Calculated properties

Calculations on the etch step (*Si)(*SiH)2Si(OCH3) + HCl(g) → (*Si)(*SiH)SiCl(OCH3) + *SiH2 (HCl breaking the Si-Si chain bond) on Si(110) surface with each topmost Si atom bonded to one H atom (lateral cell size: 1.25 nm²) with r2SCAN+rVV10 yield a μ<sub>⊥</sub>(TS) − μ<sub>⊥</sub>(initial surface) per cell, positive toward the vacuum of -0.54 e Å, a transition-state Hirshfeld charge of the reacting chlorine atom of -0.27 e, a transition-state Hirshfeld charge of the reacting hydrogen atom of -0.04 e and a change in surface-normal dipole per cell with products adsorbed vs. the pre-reaction surface (outward positive) of -0.10 e Å.
Calculations on the etch step (*Ge)GeBr3 + Cl2(g) → *GeCl + GeBr3Cl(g) (Cl2 breaking the last Ge-Ge back bond; once the site has reacted with 2 Br2) on Ge(100)-(2×1), with one Br on each dimer atom (1.28 nm² cell) with r2SCAN+rVV10 (remark: includes the strain of a crowded layer; may include the relief of strain in an etched pit) yield a dipole moment change Δμ<sub>z</sub> per cell (z pointing out of the surface, after minus before the step, any volatile product removed) of 0.10 e Å.